- tetragonal MgNOSc [No. 123], +1.2% uniaxial strain along [001]: DFT-PBEsol energy relative to the unstrained cell 1.274 meV/atom, uniaxial stress, positive in tension 3.431 GPa
- Zr4RuPd [P4/mmm]: DFT-HSE06 (remark: without LO-TO splitting) highest zone-center phonon 245 cm-1
- rhombohedral AsIn$_5$Sb$_4$ [No. 160]: DFT-HSE06 volume 33.8 Å³/atom
- tetragonal La$_3$NZn [No. 123]: TM calculated band gap 0.00 eV